{"compound": "Li5Cu4P6", "space_group": "Immm", "method": "DFT (r2SCAN)", "colour parameter L*": 56, "CIELAB a*": -1, "color parameter b*": -12, "chroma (C*ab)": 12}
{"compound": "Tl2Cu(CO3)2", "space_group": "P21/c, no. 14", "method": "r2SCAN+U", "number of 6s electrons per thallium atom in filled states": 1.8, "occupied Tl 6s band centre relative to the VBM [eV]": -3.01, "number of 6p electrons per thallium atom in filled states": 0.6, "occupied Tl 6p band centre relative to the VBM [eV]": -3.59, "number of 3d electrons per copper atom in filled states": 9.2, "occupied Cu 3d band centre relative to the VBM [eV]": -3.56}